With DFT-HSE06, we obtain for intermetallic MnFe8Pt2Pd (No. 6) (remark: not the ground state) an electronic density of states near the Fermi level (within about 0.4 eV) of 0.336 states/eV per atom, a DOS spin polarization near EF of -51.99 % and a maximum local spin moment of 4.003 μ_B.